Computed values

| Formula | Case | Theory | Remark | Isotropic ¹¹⁵In hyperfine coupling [MHz] | Principal ¹¹⁵In hyperfine value (smallest in size) [MHz] | Principal ¹¹⁵In hyperfine value (middle in size) [MHz] | Principal ¹¹⁵In hyperfine value (largest in size) [MHz] |
|---|---|---|---|---|---|---|---|
| a-InGaZnO (In:Ga:Zn = 2:3:1) | In atom (neighbours O at 2.03, 2.09, 2.11, 2.13 and 2.43 Å; nearest metal Ga at 3.14 Å; 2.42 Å from the defect) at an O vacancy (charge +1; the missing O was bonded to 2 In, 1 Ga and 1 Zn; nearest metals Zn at 1.6 Å, In at 1.9 Å, In at 2.4 Å, Ga at 2.6 Å and Ga at 3.7 Å) | LAK on r²SCAN geometries | not checked against measurements; a learned potential made the glass; it may ionize in a larger cell; the isotropic part lacks core polarization; this form is never the stable one in HSE06 | 61.5 | 60.7 | 61.5 | 62.4 |
| a-InGaZnO (In:Ga:Zn = 1:1:4) | In atom (neighbours O at 2.05, 2.10, 2.15, 2.18 and 2.26 Å; nearest metal Zn at 3.06 Å; 5.45 Å from the defect) at an O vacancy (charge +1; the missing O was bonded to 3 Zn; nearest metals Zn at 1.9 Å, Zn at 1.9 Å, Zn at 2.5 Å, Zn at 3.0 Å and Zn at 3.0 Å) | DFT (r2SCAN) | not checked against measurements; a learned potential made the glass; it may ionize in a larger cell; this method's Ga and In couplings were 30 to 70% too small in two measured radicals; the isotropic part lacks core polarization; this form is never the stable one in HSE06 | 167 | 165 | 166 | 172 |
| amorphous InGaZnO4 (a-InGaZnO4) | In atom (neighbours O at 2.13, 2.16, 2.17, 2.23, 2.26 and 2.36 Å; nearest metal Zn at 3.14 Å; 3.94 Å from the defect) at an O vacancy (charge +1; the missing O was bonded to 2 Ga and 1 Zn; nearest metals Ga at 1.7 Å, Ga at 1.8 Å, Zn at 2.0 Å, In at 3.7 Å and Zn at 3.8 Å) | DFT (r2SCAN) | not checked against measurements; a learned potential made the glass; this method's Ga and In couplings were 30 to 70% too small in two measured radicals; the isotropic part lacks core polarization; this form is never the stable one in HSE06 | 279 | 270 | 272 | 296 |
| amorphous In-Ga-Zn oxide (In:Ga:Zn = 2:1:3) | In atom (neighbours O at 2.12, 2.13, 2.17 and 2.26 Å; nearest metal In at 3.16 Å; 2.06 Å from the defect) with the most spin in its sphere at an O vacancy (charge +1; the missing O was bonded to 2 In and 1 Zn; nearest metals In at 2.1 Å, In at 2.3 Å, Zn at 2.3 Å, In at 3.0 Å and In at 3.2 Å) | HSE06 on r²SCAN geometries | not checked against measurements; a learned potential made the glass; this method's Ga and In couplings were 30 to 70% too small in two measured radicals; the isotropic part lacks core polarization; this form is never the stable one in HSE06 | 3542 | 3458 | 3459 | 3707 |
| a-InGaZnO (In:Ga:Zn = 1:1:2) | In atom (neighbours O at 2.09, 2.12, 2.14, 2.16 and 2.37 Å; nearest metal Ga at 3.08 Å; 4.77 Å from the defect) at an O vacancy holding one H (charge 0; as H on metal; the missing O was bonded to 1 In and 2 Zn; nearest metals In at 1.6 Å, Zn at 2.2 Å, Zn at 2.4 Å, Zn at 3.1 Å and Ga at 3.4 Å) | DFT (r2SCAN) | not checked against measurements; a learned potential made the glass; it may ionize in a larger cell; this method's Ga and In couplings were 30 to 70% too small in two measured radicals; the isotropic part lacks core polarization; this form is never the stable one in HSE06 | 316 | 311 | 312 | 325 |
| amorphous In-Ga-Zn oxide (In:Ga:Zn = 1:2:1) | In atom (neighbours O at 2.09, 2.11, 2.16, 2.18 and 2.27 Å; nearest metal Ga at 2.97 Å; 3.97 Å from the defect) at an O vacancy holding one H (charge 0; as H on metal; the missing O was bonded to 1 In, 1 Ga and 1 Zn; nearest metals In at 2.0 Å, Zn at 2.1 Å, Ga at 2.5 Å, Ga at 3.2 Å and Zn at 3.5 Å) | HSE06 on r²SCAN geometries | not checked against measurements; a learned potential made the glass; this method's Ga and In couplings were 30 to 70% too small in two measured radicals; the isotropic part lacks core polarization; this form is never the stable one in HSE06 | -41.7 | -39.6 | -41.0 | -44.4 |
| a-InGaZnO (In:Ga:Zn = 10:1:1) | In atom (neighbours O at 2.12, 2.13, 2.15, 2.19 and 2.37 Å; nearest metal In at 3.38 Å; 2.23 Å from the defect) at an O vacancy (charge +1; the missing O was bonded to 3 In; nearest metals In at 1.7 Å, In at 2.2 Å, In at 2.3 Å, In at 3.2 Å and In at 3.6 Å) | DFT (r2SCAN) | not checked against measurements; a learned potential made the glass; this method's Ga and In couplings were 30 to 70% too small in two measured radicals; the isotropic part lacks core polarization; this form is never the stable one in HSE06 | 212 | 194 | 196 | 245 |
| amorphous In-Zn-O with In:Zn = 1:1 | In atom (neighbours O at 2.13, 2.14, 2.16, 2.20, 2.31 and 2.43 Å; nearest metal Zn at 3.11 Å; 4.53 Å from the defect) at an O vacancy (charge +1; the missing O was bonded to 3 In and 1 Zn; nearest metals In at 2.1 Å, In at 2.5 Å, Zn at 2.6 Å, In at 2.9 Å and Zn at 3.4 Å) | DFT (r2SCAN) | not checked against measurements; a learned potential made the glass; it may ionize in a larger cell; this method's Ga and In couplings were 30 to 70% too small in two measured radicals; the isotropic part lacks core polarization; this form is never the stable one in HSE06 | 98.0 | 95.0 | 96.0 | 103 |
| amorphous In-Zn-O with In:Zn = 1:2 | In atom (neighbours O at 2.04, 2.11, 2.16 and 2.29 Å; nearest metal Zn at 2.83 Å; 2.13 Å from the defect) with the most spin in its sphere at an O vacancy (charge +1; the missing O was bonded to 4 In; nearest metals In at 1.9 Å, In at 2.1 Å, In at 2.5 Å, Zn at 2.9 Å and In at 2.9 Å) | HSE06 on r²SCAN geometries | not checked against measurements; a learned potential made the glass; it may ionize in a larger cell; this method's Ga and In couplings were 30 to 70% too small in two measured radicals; the isotropic part lacks core polarization; this form is never the stable one in HSE06 | 2019 | 1956 | 1961 | 2140 |
| a-InGaZnO (In:Ga:Zn = 5:1:3) | In atom (neighbours O at 2.11, 2.14, 2.15, 2.21 and 2.48 Å; nearest metal Zn at 3.04 Å; 2.09 Å from the defect) at an O vacancy (charge +1; the missing O was bonded to 3 In and 1 Zn; nearest metals Zn at 1.8 Å, In at 2.1 Å, In at 2.2 Å, In at 2.8 Å and Zn at 3.0 Å) | HSE06 on r²SCAN geometries | not checked against measurements; a learned potential made the glass; it may ionize in a larger cell; this method's Ga and In couplings were 30 to 70% too small in two measured radicals; the isotropic part lacks core polarization; this form is never the stable one in HSE06 | 1718 | 1678 | 1680 | 1796 |
| amorphous In-Zn-O with In:Zn = 2:1 | In atom (neighbours O at 2.05, 2.12, 2.18, 2.29, 2.31 and 2.54 Å; nearest metal In at 3.23 Å; 4.47 Å from the defect) at an O vacancy (charge +1; the missing O was bonded to 4 In; nearest metals In at 1.7 Å, In at 2.4 Å, In at 2.5 Å, In at 2.8 Å and Zn at 3.6 Å) | HSE06 on r²SCAN geometries | not checked against measurements; a learned potential made the glass; it may ionize in a larger cell; this method's Ga and In couplings were 30 to 70% too small in two measured radicals; the isotropic part lacks core polarization; this form is never the stable one in HSE06 | 61.2 | 59.8 | 60.2 | 63.7 |
| a-InGaZnO (In:Ga:Zn = 1:3:6) | In atom (neighbours O at 2.07, 2.12, 2.15, 2.30 and 2.34 Å; H at 2.05 Å; nearest metal Zn at 3.04 Å; 2.05 Å from the defect) at an O vacancy holding one H (charge 0; as H on metal; the missing O was bonded to 1 In, 1 Ga and 2 Zn; nearest metals Zn at 1.7 Å, Zn at 1.9 Å, Ga at 2.2 Å, In at 2.3 Å and Zn at 2.8 Å) | HSE06 on r²SCAN geometries | not checked against measurements; a learned potential made the glass; it may ionize in a larger cell; this method's Ga and In couplings were 30 to 70% too small in two measured radicals; the isotropic part lacks core polarization; this form is never the stable one in HSE06 | 188 | 177 | 179 | 207 |
| a-InGaZnO (In:Ga:Zn = 1:4:1) | In atom (neighbours O at 2.03, 2.05, 2.08, 2.34 and 2.42 Å; nearest metal Ga at 3.02 Å; 4.96 Å from the defect) at an O vacancy (charge +1; the missing O was bonded to 1 Ga and 2 Zn; nearest metals Ga at 1.8 Å, Zn at 2.0 Å, Zn at 2.3 Å, Ga at 3.2 Å and Ga at 3.5 Å) | LAK on r²SCAN geometries | not checked against measurements; a learned potential made the glass; the isotropic part lacks core polarization; this form is never the stable one in HSE06 | 147 | 144 | 144 | 154 |
| amorphous In-Zn oxide (In:Zn = 1:5) | In atom (neighbours O at 2.07, 2.08, 2.12, 2.20 and 2.21 Å; nearest metal Zn at 2.89 Å; 4.27 Å from the defect) at interstitial H (charge 0; as H on metal; nearest metals Zn at 1.7 Å, Zn at 1.7 Å, In at 2.8 Å, Zn at 3.0 Å and In at 3.0 Å) | LAK on r²SCAN geometries | a learned potential made the glass; the structure isn't a minimum in HSE06; the isotropic part lacks core polarization; this form is never the stable one in HSE06 | -31.1 | -28.2 | -31.8 | -33.2 |
| amorphous In-Ga-O with In:Ga = 1:2 | In atom (neighbours O at 2.06, 2.10, 2.11, 2.17 and 2.30 Å; nearest metal Ga at 2.92 Å; 4.73 Å from the defect) at an O vacancy (charge +1; the missing O was bonded to 2 In and 1 Ga; nearest metals Ga at 1.9 Å, In at 2.1 Å, In at 2.4 Å, Ga at 3.0 Å and Ga at 3.4 Å) | HSE06 on r²SCAN geometries | not checked against measurements; a learned potential made the glass; this method's Ga and In couplings were 30 to 70% too small in two measured radicals; the isotropic part lacks core polarization; this form is never the stable one in HSE06 | 113 | 109 | 109 | 122 |
| amorphous In-Ga-O with In:Ga = 1:1 | In atom (neighbours O at 2.04, 2.11, 2.18, 2.28 and 2.39 Å; H at 1.95 Å; nearest metal Ga at 2.95 Å; 1.95 Å from the defect) at interstitial H (charge 0; as H on metal; nearest metals In at 1.9 Å, Ga at 2.3 Å, In at 2.5 Å, Ga at 2.9 Å and In at 3.1 Å) | DFT (r2SCAN) | a learned potential made the glass; the structure isn't a minimum in HSE06; this method's Ga and In couplings were 30 to 70% too small in two measured radicals; the isotropic part lacks core polarization; this form is never the stable one in HSE06 | -386 | -316 | -417 | -426 |
| a-InGaZnO (In:Ga:Zn = 3:2:1) | In atom (neighbours O at 2.05, 2.07, 2.23 and 2.52 Å; nearest metal Ga at 2.96 Å; 2.4 Å from the defect) with the most spin in its sphere at an O vacancy holding one H (charge 0; as H on metal; the missing O was bonded to 2 In, 1 Ga and 1 Zn; nearest metals Ga at 1.9 Å, In at 2.4 Å, Zn at 2.5 Å, In at 2.6 Å and In at 3.6 Å) | HSE06 on r²SCAN geometries | not checked against measurements; a learned potential made the glass; it may ionize in a larger cell; this method's Ga and In couplings were 30 to 70% too small in two measured radicals; the isotropic part lacks core polarization; this form is never the stable one in HSE06 | 5352 | 5245 | 5251 | 5561 |
| a-InGaZnO (In:Ga:Zn = 1:3:2) | In atom (neighbours O at 2.12, 2.19, 2.26 and 2.39 Å; H at 2.16 Å; nearest metal Ga at 2.95 Å; 2.16 Å from the defect) with the most spin in its sphere at an O vacancy holding one H (charge 0; as H on metal; the missing O was bonded to 1 In, 1 Ga and 1 Zn; nearest metals Zn at 1.9 Å, In at 2.2 Å, Ga at 2.9 Å, Zn at 3.3 Å and Zn at 3.7 Å) | DFT (r2SCAN) | not checked against measurements; a learned potential made the glass; this method's Ga and In couplings were 30 to 70% too small in two measured radicals; the isotropic part lacks core polarization; this form is never the stable one in HSE06 | 2694 | 2619 | 2619 | 2844 |
| amorphous In2O3 (a-In2O3) | In atom (neighbours O at 2.08, 2.08, 2.21 and 2.37 Å; nearest metal In at 3.06 Å; 2.01 Å from the defect) with the most spin in its sphere at an O vacancy (charge +1; the missing O was bonded to 4 In; nearest metals In at 2.0 Å, In at 2.3 Å, In at 2.4 Å, In at 2.8 Å and In at 4.0 Å) | HSE06 on r²SCAN geometries | not checked against measurements; a learned potential made the glass; it may ionize in a larger cell; this method's Ga and In couplings were 30 to 70% too small in two measured radicals; the isotropic part lacks core polarization; this form is never the stable one in HSE06 | 3590 | 3515 | 3521 | 3734 |
| amorphous In-Ga oxide (In:Ga = 3:1) | In atom (neighbours O at 2.05, 2.13, 2.13, 2.22 and 2.29 Å; nearest metal Ga at 3.27 Å; 2.25 Å from the defect) at an O vacancy (charge +1; the missing O was bonded to 4 In; nearest metals In at 2.2 Å, In at 2.3 Å, In at 2.3 Å, In at 2.4 Å and In at 3.6 Å) | LAK on r²SCAN geometries | not checked against measurements; a learned potential made the glass; it may ionize in a larger cell; the isotropic part lacks core polarization; this form is never the stable one in HSE06 | 466 | 444 | 446 | 508 |
| a-InGaZnO (In:Ga:Zn = 2:1:1) | In atom (neighbours O at 2.11, 2.15, 2.16, 2.18, 2.23 and 2.33 Å; nearest metal In at 3.07 Å; 3.88 Å from the defect) at an O vacancy (charge +1; the missing O was bonded to 2 In and 2 Zn; nearest metals In at 2.1 Å, Zn at 2.2 Å, In at 2.3 Å, Zn at 2.5 Å and Zn at 3.5 Å) | DFT (r2SCAN) | not checked against measurements; a learned potential made the glass; it may ionize in a larger cell; this method's Ga and In couplings were 30 to 70% too small in two measured radicals; the isotropic part lacks core polarization; this form is never the stable one in HSE06 | 72.1 | 71.8 | 72.0 | 72.5 |